Calculated properties

Task: estimate the rev-vdW-DF2 result for Zn(C₂H₅)₂(ad) on a Ru(0001) slab preloaded with 2.5 acac ligands per nm² (1.59 nm² cell, acac: acetylacetonate) (remark: an adsorbed state may be short-lived; only a state on top of the layer, and a chemisorbed one may have been missed).
Answer: net charge of the adsorbed species by Bader analysis -0.01 e, change in surface work function after adsorption 0.00 eV and highest-frequency harmonic mode of the adsorbate 2986 cm⁻¹